First-principles data

reaction Al(Cp)* → Al* + (Cp)* on Al/Ru-terminated RuAl(110) by optB88-vdW//rev-vdW-DF2 (remark: this method puts whole depositions too far uphill; an adsorbate's ring lies on the surface, and has nearly left its metal) → ΔrE for separately adsorbed species -0.33 eV
NiSi(010) (clean surface, Pnma indexing, b = shortest axis), surface Ni atom (bonded to 4 Si, and to 2 C of the adsorbate; 0.1 Å above the adsorbate-free surface's top heavy atom) beside intact adsorbed RuCp2, coverage = 0.89/nm2 by PBEsol ΔSCF on r2SCAN+rVV10 geometries (remark: its lab check passed, but had no case like this; the thin slab distorts; the surface is metastable, as it has a lower form; partly dissociated, with a bond stretched by over 18%; its calibration, in a metal, may not carry over) → Ni 2p3/2 BE (vs. EF, one-point calibration to experiment) 852.96 eV
bare amorphous HfO2, etch step SF6(g) → F (on 1 Hf) + SF5 (on 1 Hf and 1 O) (SF6 breaking its S-F bond), 1.19 nm² cell by transition-state theory on rev-vdW-DF2//r2SCAN+rVV10 (remark: not checked against measurements; a lower path may exist; one patch of a glass that a learned potential made) → log10 of the rate per vacant site in s⁻¹ for barrier crossing from the gas phase, 1 Torr and 25 °C -7.8, log10 of the rate per vacant site in s⁻¹ for barrier crossing from the gas phase, 1 Torr and 250 °C -2.8, log10 of the rate per vacant site in s⁻¹ for barrier crossing from the gas phase, 1 Torr and 600 °C 0.1, log10 k_ads→TS (s⁻¹) at 25 °C, adsorbed state as reactant -2.2, log10 k_ads→TS (s⁻¹) at 250 °C, adsorbed state as reactant 4.8, log10 k_ads→TS (s⁻¹) at 600 °C, adsorbed state as reactant 8.6
beta-silicon nitride, Ir_i defect, charge +1, spin 1, about S6 symmetry, nucleus: N with 3 Si at 1.76 Å and 1 Ir at 2.46 Å, 2.46 Å from the atom with the most spin, mean of 6 alike by HSE → a_iso(¹⁴N) 9.28 MHz, axial part b of the ¹⁴N hyperfine interaction (A∥ = a_iso + 2b) 1.99 MHz, e²Qq/h (¹⁴N) -1.14 MHz, quadrupole asymmetry parameter 0.21, spin density integrated over the atom's Voronoi cell 0.070 electrons, Ns↑ − Ns↓ in the atom's PAW sphere 0.007 electrons
monoclinic gallium(III) oxide, (Li_Ga + Be_Ga) complex, global-minimum configuration found for each charge state by HSE (remark: the supercell may bias an open shell's anisotropy; not checked against measurements) → formation energy change ΔE_form at the VBM for defect charge -2 and a -1.5% hydrostatic change in cell volume -50 meV, formation energy change ΔE_form at the VBM for defect charge -2 and a +1.5% hydrostatic change in cell volume 32 meV, formation energy at -2% (001) biaxial strain relative to the unstrained crystal, charge state -2, Fermi level at the valence band maximum -76 meV, formation energy at +2% (001) biaxial strain relative to the unstrained crystal, charge state -2, Fermi level at the valence band maximum -257 meV, strain-induced shift in formation energy for charge state q = -2 with EF at the valence band maximum, uniaxial stress along [100], ε = -1% 16 meV, strain-induced shift in formation energy for charge state q = -2 with EF at the valence band maximum, uniaxial stress along [100], ε = +1% -28 meV
reaction [Fe(H2O)6]³⁺ + C4H2O4²⁻ ⇌ [Fe(C4H2O4)(H2O)4]⁺ + 2 H2O in aqueous solution, ligand, in any protonation state: maleate by LC-ωPBE-D3(BJ)/SMD//B3LYP-D4 with no outer waters (remark: the same calculation in ωB97M-V/SMD missed its lab check; the method's mean absolute error on like measurements is 10.4 log units) → log10 of the complex formation constant at 25 °C 25.1
isolated Ru adatom on Au(111) under 3% biaxial compressive strain by transition-state theory on r2SCAN+rVV10 (remark: not checked against measurements) → site-to-site jump frequency per path along the easiest direction at 25 °C 4.7e+10 s⁻¹, site-to-site jump frequency per path along the easiest direction at 100 °C 1.1e+11 s⁻¹
hexagonal AlTi2C (space group P63/mmc, hexagonal), helium trapped by the titanium vacancy, He coordinated by 3 Ti, one Al displaced from its lattice site onto the Ti sublattice by RPBE on rescaled r2SCAN geometries (remark: not checked against measurements; the lone vacancy reconstructs, with one Al atom moved from its own site to a site of Ti) → binding energy of interstitial helium to the vacancy excluding ZPE (positive for attraction) 1.79 eV, trapping energy of interstitial helium at the vacancy (positive if trapping is favourable, including r2SCAN zero-point energy) 1.80 eV
gaseous NiH(Me-amd), Me-amd: N,N'-dimethylacetamidinate by r2SCAN-D4//ωB97X-D3(BJ) (remark: the singlet is spin-contaminated, so the true gap may be twice this) → singlet–triplet gap (ES − ET) 21.7 kJ mol⁻¹
transition state of the gas-phase abstraction Ni(EtCp)2 + F → Ni(cyclo[C(CHCH3)CHCHCHCH])(EtCp) + HF, doublet pathway by ωB97X-D3(BJ) → r(C–H) for the bond being broken 1.22 Å, C–H Mayer BO (bond being broken) 0.67, bond-forming F···H distance 1.39 Å, F–H Mayer bond order (forming bond) 0.28
Ti_Si–H complex near the Si(001)/Si4O5N2 interface, Si side of interface 1, d = 3.1 Å by TASK (remark: one site in one model; not checked against measurements) → Et − Ev (0/-1), Si 0.73 eV
HF-induced splitting of SiF3-N(CH3)SiH3 (SiCN model cluster) at its Si–N bond under aqueous conditions, 1 M etchant, 3 more waters treated explicitly, associative channel by DLPNO-CCSD(T)/CBS//B3LYP-D4 plus ωB97M-V/SMD solvation (remark: this method missed its lab check; in ωB97M-V/SMD it lies below a neighboring minimum, so is no barrier from that side) → Gibbs free energy of the second transition state (H transfer) relative to the separated reactants at 25 °C 16.7 kJ mol⁻¹
bare Ru(0001), band of the skeletal bend at N bonded to two C and two Ru (mixed with the skeletal bend at Ru bonded to N and 9 Ru; the 3rd highest in wavenumber of 3 such; one mode per cell) at the reacting site before the step NMe2* → MeN=CH2* + H* (earlier: NMe2 is adsorbed alone), 1.0 nm² cell by rev-vdW-DF2 (remark: not checked against measurements) → IIR per cell (E ⊥ surface) 0.1 km/mol
wurtzite ZnS doped with 4.17% Mg on the cation sites, zero stress, one Zn46Mg2S48 SQS supercell, coherent switching path through the planar layered-hexagonal structure by r2SCAN+rVV10 → volume per cation site (TS) 39.15 Å^3, c/a at the transition state 1.464, calculated electronic band gap (at the transition state) 1.93 eV
amorphous GaZnO_x (Ga/Zn = 5/1), Ga atom (bonded to 4 O at 1.83 to 1.86 Å), defect-free quenched configuration #8 by HSE06 on r2SCAN geometries (remark: such values missed their lab check; a learned potential made the glass) → ⁷¹Ga quadrupolar coupling constant C_Q 10.4 MHz
α-aluminum oxide, (H_i + Ca_Al) complex, charge -1, spin 1/2, about C1 symmetry, nucleus: O with 4 Al at 1.86 to 2.01 Å and 1 H at 2.01 Å, 2.01 Å from the atom with the most spin by HSE (remark: this charge is never the stable one) → l = 1 component of the spin population in the atom's PAW sphere 0.045 electrons
SiO2 on Si0.75Ge0.25(110) biaxially strained to the Si lattice constant, O atom (bonded to 1 H at 0.97 Å and 2 Si at 1.74 to 1.87 Å; bonded to the added H; 1.0 Å into the amorphous SiO2 from the interface) at interstitial H (charge +1; 1.2 Å into the amorphous SiO2 from the interface) in a stack by PBEsol ΔSCF on HSE06 geometries (remark: atoms' shifts narrowly missed their lab check; one small model of the interface) → ΔBE(O 1s) vs. the interior mean of defect-free amorphous SiO2 2.01 eV, initial-state term of the O 1s XPS chemical shift, measured from the mean peak position within the amorphous SiO2 layer of the model without the defect 2.91 eV, O 1s CLS, screening part (ref. mean line inside defect-free a-SiO2) -0.90 eV
gas-phase protolysis Rh(EtCp)(chd) + N2H4 → Rh(NH2NH)(chd) + EtCpH, EtCpH: 1-ethylcyclopentadiene, chd: 1,3-cyclohexadiene by PW6B95-D3(BJ)//ωB97X-D3(BJ) (remark: the same calculation in ωB97M-V missed its lab check on activation energies) → 298 K activation enthalpy for the singlet channel measured from the separated-reactant asymptote 162.4 kJ mol⁻¹
gallium phosphide, (Si_Ga + Mg_Ga) complex, Cs-symmetric defect, net charge 0 by r²SCAN → average distance between the defect Si and its 4 neighbouring P atoms in a supercell of 64 lattice sites sampled at a single k-point 2.278 Å, total spin moment m_spin 0 μB
a 4-atom Nb cluster on monolayer 1T-HfS2, lowest form found, unreacted with the surface by r2SCAN+rVV10 (remark: this method missed its lab check; rests on an intact structure that is metastable against reacting with the surface) → −E_form per atom of the adsorbed cluster, relative to isolated adatoms (positive = stable) 0.32 eV, formation energy per atom relative to the bulk metal 1.98 eV, E_bind per atom, free-atom reference (positive = stable) 4.78 eV, binding energy relative to separate adsorbed clusters of 2 and 2 atoms (positive if bound) 1.33 eV
zinc oxide, Os_Zn defect, overall spin moment 1 μB when the defect charge is +3, 0 μB when it is +2 by DD-r2SCAN → transition level ε(+3/+2) measured from the VBM 1.38 eV, transition level ε(+3/+2) measured down from the CBM 1.97 eV
electron-attachment-induced dissociation of gaseous ScCl3(thf) into Cl and a loose complex of fragments with overall formula ScCl2(thf)⁻, thf: tetrahydrofuran by ωB97M-V//ωB97X-D3(BJ) (remark: not checked against measurements; spin-contaminated) → thermodynamic threshold energy at 0 K 5.03 eV
the gas-phase dissociation RhCp(OH2) → Rh(OH2) + Cp by CCSD(T)//ωB97X-D3(BJ) (remark: not checked against measurements; a ground state's spin is unsure) → dissociation energy at 0 K 3.68 eV
second transition state in the aqueous cleavage of the Ge-Ge bond of Ge(GeH3)3-GeH3 (a cluster model of germanium) by water (helped by H3PO4), 3 further explicit waters, etchant at 1 mol/L, direct path with no adduct; at this point: H transfer by B3LYP-D4/C-PCM → d(Ge–Ge) for the bond to the leaving group 4.192 Å, magnitude of the unstable-mode frequency 936 cm-1
O vacancy holding two H in amorphous In-Ga-Zn oxide (In:Ga:Zn = 1:1:4), per-site values, averaged by HISS + transition-state theory with r2SCAN prefactors (remark: a learned potential made the glass; not checked against measurements) → decimal logarithm of the per-second rate of the lowest-barrier step from two metal-bonded H to one metal-bonded H plus a hydroxyl group at 100 °C, charge 0 -9.1, decimal logarithm of the per-second rate of the lowest-barrier step from two metal-bonded H to one metal-bonded H plus a hydroxyl group at 250 °C, charge 0 -2.8, decimal logarithm of the per-second rate of the lowest-barrier step from two metal-bonded H to one metal-bonded H plus a hydroxyl group at 400 °C, charge 0 0.7
Co(acac)2 adsorbed on Co/Si-terminated CoSi(100) precovered with 6.4 Cl per nm², 1.56 nm² cell, acac: acetylacetonate by RPBE//rev-vdW-DF2 (remark: the same calculation in rev-vdW-DF2 missed its lab check on clean surfaces) → adsorption energy ΔE_ads (exothermic negative) 0.14 eV
α-GeSe (space group Pnma), Ga on Ge's site, with the pure elements as reservoirs by HSE (remark: not checked against measurements) → defect formation energy at mid-gap -0.14 eV
bare Ge(100), with buckled dimers (p(2×2)), C atom (in C2H6In; bonded to 3 H and In; one of 2 alike) of the adsorbed product of the step InMe3 → InMe2* + Me*, coverage 0.78 per nm² by HSE06 ΔSCF on r2SCAN+rVV10 geometries (remark: not checked against measurements; the product may have lower forms) → ΔEB(C 1s) relative to gas-phase TMIn (C bound to 3 H and In) -1.50 eV
a shorted capacitor of tetragonal (P4mm) PbZr0.5Ti0.5O3 (001) between Pd(001) electrodes, 17 cation planes thick, ending in PbO, ordered alloy, fcc Pd strained to fit the film, single domain by RPBE on r2SCAN+rVV10 geometries (remark: the same calculation in r2SCAN+rVV10 missed its lab check; an interface reacted; includes any change in the interface's bonding) → electron barrier with polarization pointing away from the electrode minus that with it pointing toward the electrode -0.20 eV
near-interface oxygen vacancy in a-HfO2/a-Al2O3, at a depth of 4.1 Å in amorphous Al2O3 from interface 1, 3-fold coordinated by Al by HSE (remark: one site in one model; a nearby site is lower; a lower state of another sort isn't counted; not converged with the cell's size; a lower structure may be missing; this method missed its lab check) → effective correlation energy U (negative for negative-U behavior), charge state +1 -0.46 eV
ZnTe (space group F-43m), Si on Te's site, charge -2, no free-carrier scattering by PBEsol (partly with r2SCAN force constants) + T-matrix and Boltzmann transport (remark: the same calculation in r2SCAN missed its lab check on dopants that give free carriers; the defect's scattering is probably a little low; the change in the bonds probably reaches beyond the atoms calculated) → defect density required to reduce the lattice thermal conductivity by 10% at 300 K 2.7e+19 cm⁻³, defect density required to reduce the lattice thermal conductivity by 50% at 300 K 3.3e+20 cm⁻³
reaction ZrCp2Cl* + AlH3Cl* → ZrHCp2Cl* + AlH2Cl* on Al-terminated D023-ZrAl3(110) by optB88-vdW//rev-vdW-DF2 (remark: this method puts whole depositions too far uphill) → ΔrE for separately adsorbed species -0.52 eV